Simulation summary

At the r2SCAN+rVV10 level, Br adatom on a freestanding h-BN monolayer (remark: not checked against measurements) shows a formation energy when neutral (from solid Br) of 0.95 eV. At the PBE0-D3(BJ) level, the gas-phase reaction SiF3(OtBu) → SiF2(OtBu) + F shows a bond dissociation enthalpy at 298 K of 657.0 kJ/mol and a reaction entropy at 298 K and 1 bar of 149 J/(mol K). At the r2SCAN+rVV10 level, the reaction Al(CH3CN)* + 3 F* → Al vacancy + AlF3(CH3CN)(g) at a top Al atom (originally bonded to 5 F) on (01-12) surface of α-AlF₃ at its pentacoordinate site (1.92 nm² surface cell) (remark: not checked against measurements) shows a desorption energy of the etch product of 6.18 eV. According to r2SCAN + SOC, ScPdZn [Cmcm] (r2SCAN structure, axes a < c < b) has a product ρλ of resistivity and mean free path (constant mean free path, along a) of 10.5 ×10⁻¹⁶ Ω m², a product ρλ of resistivity and mean free path (constant mean free path, along b) of 13.6 ×10⁻¹⁶ Ω m², a product ρλ of resistivity and mean free path (constant mean free path, along c) of 14.3 ×10⁻¹⁶ Ω m² and a product ρλ of resistivity and mean free path (constant mean free path, from the conductivity's mean over directions) of 12.6 ×10⁻¹⁶ Ω m². According to r2SCAN, a lithium substitutional on yttrium in cubic Y₂O₃ (8a site, CN = 6 (O), d_avg = 2.28 Å) (remark: this charge state isn't settled) has a Bader charge of the Li atom (defect charge +2) of 0.89 e, a Bader charge of the Li atom (defect charge +1) of 0.90 e and a Bader charge of the Li atom (defect charge -2) of 0.92 e. At the RPBE-D3//r2SCAN+rVV10 level, Hf(OMe)4 adsorbed on dried amorphous SiO2, with strained, exposed Si and 1.4 free OH per nm² (molecular adsorption, coverage 0.69 nm⁻²) (remark: the same calculation in r2SCAN+rVV10 missed its lab check; one small patch, and a learned potential made the glass; counts from the monomer, though the vapour can be largely dimers; the surface is metastable, as it has a lower form; at best metastable, as a reacted form is lower in r2SCAN+rVV10) shows an adsorption energy (negative if bound) of -2.43 eV. According to rev-vdW-DF2, an ordered monolayer of the carboxylic acid C13H10O2 (R-COOH → RCOO* + ½ H2, R = biphenyl-4-yl) on pristine (0001) facet of Ru (3.17 molecules/nm², 1 per cell) (remark: not checked against measurements) has a reaction energy per molecule (from the uncoated surface and the gas, negative if favourable) of -1.85 eV, a reaction energy per area (from the uncoated surface and the gas, negative if favourable) of -5.9 eV/nm² and a work function of the uncoated surface of 5.38 eV. According to PBEsol, beryllium-doped wurtzite ZnO (8.33% of cation sites) ((0001) film, +2% biaxial strain, one Zn₄₄Be₄O₄₈ SQS) (remark: not checked against measurements) has a longitudinal sound speed along c at open circuit of 6.21 km/s. At the LAK level, LiMg₂Ga [Fm-3m] (r2SCAN lattice parameters and atomic positions) shows a product ρλ of resistivity and mean free path (constant mean free path) of 21.0 ×10⁻¹⁶ Ω m². At the r2SCAN level, V_O near the a-HfO₂/a-InGa₃Zn₂O₈ interface (interface 1, depth 0.7 Å into a-InGa₃Zn₂O₈, CN(Ga) = 1, CN(Hf) = 1, CN(Zn) = 1, Fermi energy at the a-InGa₃Zn₂O₈ VBM, molecular O₂ as reference) (remark: one site in one model; includes a wider rearrangement of the stack; not converged with the cell's size; not checked against measurements) shows a formation energy (charge +1) of 1.93 eV. At the HSE06 level, an O vacancy in a stack of orthorhombic Hf0.5Zr0.5O2 between W(001) electrodes with 6.0 more O per nm² (N = 7.5×10¹³ cm⁻², 2.1 Å from the electrode's outermost plane at interface 1, site with 1 W and 2 Zr bonds) (remark: one site in one model; only its sign was checked against measurements) shows a shift of the electron barrier (positive if the effective work function rises) of -0.20 eV. At the r2SCAN+rVV10 level, a cluster of 5 Ag atoms on the bare InP(110) surface (remark: this method missed its lab check; reactions weren't searched for, so a lower one may exist) shows an energy of a form that breaks surface bonds, relative to the lowest intact form of -0.25 eV. At the r2SCAN ΔSCF on r2SCAN+rVV10 geometries level, a surface Zr atom (bonded to 6 O, and to N of the adsorbate; 1.5 Å below the adsorbate-free surface's top heavy atom; one of 2 alike) beside the adsorbed product of the step O-Zr(NMe2)3* + O3 → O-Zr(NMe2)2(NMeCH2-OOOH)* (earlier: Zr(NMe2)4 binds at O-H and loses NMe2 as HNMe2) on hydroxylated monoclinic ZrO2(-111), with 4.5 bridging OH per nm² (coverage 0.75 per nm²) (remark: its lab check passed, but had no case like this; the product may have lower forms; less sure for a transition metal in a compound) shows a core-level Zr 3d5/2 binding-energy shift (relative to the substrate's own line) of -0.07 eV, an initial-state part of the Zr 3d5/2 shift (relative to the substrate's own line) of -0.07 eV and a final-state (screening) part of the Zr 3d5/2 shift (relative to the substrate's own line) of 0.00 eV. At the PBEsol on r2SCAN+rVV10 geometries level, a free-standing (001) film of 6 cation layers cut from polar orthorhombic (Pca21) Hf0.5Zr0.5O2 (polar axis c, Hf and Zr in alternate planes, with 1 × (O replaced by NH) on each face per 26 Å² cell, faces named by its polarization as cut) (remark: not checked against measurements) shows an energy of the crystal that it was cut from relative to the bulk monoclinic (P21/c) phase of 55.8 meV per cation. At the ωB97M-V/SMD//B3LYP-D4 level, the aqueous cleavage of the P-O bond of [PH(O)(OH)-OPH(O)2]⁻ by water (direct mechanism in pure water, no adduct, 3 extra explicit H2O) (remark: this method missed its lab check) shows an electronic energy of the reactant complex relative to the separated reactants of -59.1 kJ/mol, an electronic energy of the transition state relative to the separated reactants (P-O forms, P-O breaks and H transfer) of 39.8 kJ/mol and an electronic energy of the product complex relative to the separated reactants of -79.0 kJ/mol. At the harmonic transition-state theory on rev-vdW-DF2 level, the formation of cyclo[CCHCHCHCHCH]* and OH* from C₆H₆* and O* on the (110) surface of tungsten (remark: this method missed its lab check on barriers) shows a log10 of the forward rate constant in s⁻¹ (200 °C, per site at unit coverages) of -2.0, a log10 of the forward rate constant in s⁻¹ (300 °C, per site at unit coverages) of 0.6, a log10 of the forward rate constant in s⁻¹ (400 °C, per site at unit coverages) of 2.4 and a log10 of the backward rate constant in s⁻¹ (300 °C, per site at unit coverages) of 11.3. At the ωB97X-D3(BJ) level, the gas-phase reaction CH3C(O)OH + Si(O)(OSiH3)2 → Si(OH)(OSiH3)2(OC(O)(CH3)) (second reactant: a molecular model of a silanone, which is an Si=O; surface modeled: silica) shows a reaction entropy at 298 K and 1 bar of -174.7 J/(mol K) and a zero-point contribution to the reaction enthalpy of 5.7 kJ/mol. According to ωB97X-D3(BJ), gaseous Si(O)H⁺ (singlet, rearranged, cation of: hydridooxosilicon) has a harmonic wavenumber (mode 1 of 4 in ascending order) of 392 cm-1, a harmonic wavenumber (mode 2 of 4 in ascending order) of 394 cm-1, a harmonic wavenumber (mode 3 of 4 in ascending order) of 1145 cm-1 and a harmonic wavenumber (mode 4 of 4 in ascending order) of 3851 cm-1. At the PBEsol on r2SCAN geometries level, Ge_Al at the (11-20) prismatic stacking fault in AlN [P6₃mc] (R = 1/2[1-101], q = +1) (remark: not checked against measurements) shows a segregation energy (on the site nearest the fault plane, negative if bound) of 0.051 eV and a segregation energy (on the lowest site near the fault, negative if bound) of -0.082 eV. At the r2SCAN on r2SCAN+rVV10 cells level, non-crystalline Ta₂O₅ (remark: a learned potential made the glass) shows a calculated gap with tail states of 3.74 eV. According to r2SCAN, Al vacancy in CuAl [C2/m] (cell with β = 125°) (remark: not checked against measurements; its lowest form is Cu vacancy plus Cu on Al's site) has a binding energy (positive if they attract) (Cu vacancy and Cu on Al's site) of -0.03 eV. According to ωB97M-V//ωB97X-D3(BJ), the gas-phase dissociation OMCTS⁺ → C8H23O4Si4⁺ (SMILES [CH2][Si]1(C)O[Si](C)(C)O[Si](C)(C)O[Si](C)(C)O1) (rearranged) + H (parent molecule: octamethylcyclotetrasiloxane) (remark: not checked against measurements) has a dissociation energy at 0 K of 0.57 eV. At the HSE06 level, V_O in a-InGaZnO₄ (cooling rate 270 K/ps) (O site with 2 In + 2 Zn neighbours, averaged over 3 sites, EF = CBM, ½O₂ reference) (remark: a learned potential made the glass; not checked against measurements) shows a formation energy (charge +2) of 3.09 eV. According to optB88-vdW//rev-vdW-DF2, atomic silicon adsorbed on molybdenum (110) with fluorine preadsorbed at 10.7 atoms/nm² (surface cell area 1.12 nm²) (remark: the same calculation in rev-vdW-DF2 missed its lab check on clean surfaces; the layer rearranges into a higher form than its reference, and a lower one may exist; the layer has a lower arrangement that the search missed) has a formation energy (against SiH4(g) and H2(g)) of -0.59 eV and a change in adsorption energy from the clean surface (positive if weaker) of 0.47 eV.